First-principles data

corundum (Al2O3), Al-site Os, charge 0, spin 1/2, about C3 symmetry, nucleus: O with 3 Al at 1.84 to 2.03 Å and 1 Os at 2.04 Å, 2.04 Å from the atom with the most spin, mean of 3 alike
functional: r2SCAN on HSE06 geometries
remark: in a test radical the isotropic part was over 25% off the all-electron value
a_iso(¹⁷O): -3.78 MHz
¹⁷O anisotropic HFCC A_aniso (A∥ = A_iso + 2A_aniso): -4.59 MHz

m-HfO2, Ba-N pair (Ba_{Hf}–N_{O}), charge +2, spin 1/2, on the O site with 3 Hf at a mean 2.08 Å, about C1 symmetry, nucleus: O with 1 N at 1.36 Å, 2 Hf at 2.15 to 2.27 Å and 1 Ba at 2.54 Å, 1.36 Å from the atom with the most spin
functional: PBEsol on HSE06 geometries
a_iso(¹⁷O): -5.56 MHz
¹⁷O anisotropic HFCC A_aniso (A∥ = A_iso + 2A_aniso): -25.3 MHz
¹⁷O nuclear quadrupole coupling e²Qq/h: -10.4 MHz
local spin population from Voronoi analysis: 0.148 electrons

monoclinic ZrO2 (space group P21/c), Ta on Zr's site next to Y on Zr's site, charge +1, spin 1/2, about C1 symmetry, nucleus: O with 3 Zr at 2.03 to 2.18 Å, 2.77 Å from the atom with the most spin
functional: HSE06 hybrid DFT
a_iso(¹⁷O): -9.61 MHz
¹⁷O anisotropic HFCC A_aniso (A∥ = A_iso + 2A_aniso): -9.56 MHz
¹⁷O nuclear quadrupole coupling e²Qq/h: -1.32 MHz
asymmetry parameter of the electric-field-gradient (EFG) tensor: 0.76
local spin population from Voronoi analysis: 0.055 electrons
s-orbital spin population in the atom's PAW sphere: 0.002 electrons